DFT results

rev-vdW-DF2 gives O-precovered Ru(10-15) (14.8 O per nm²) with adsorbed CCC (1.35 nm² cell) (remark: the layer rearranges into a higher form than its reference, and a lower one may exist; the search may have missed a lower arrangement of the layer) a net charge of the adsorbed species by Bader analysis of -0.82 e, a work function change upon adsorption, ΔΦ of 0.25 eV and an upper end of the adsorbate's harmonic vibrational spectrum of 1798 cm-1.